Calculated properties

With PBE+D3, we obtain for AgAuAs$_{2}$O$_{6}$ (No. 15) (remark: doubtful: it includes the strain energy of another functional's geometry) an energy of mixing from AgAsO3 and AuAsO3 in the C2/c structure of 10.41 meV/atom.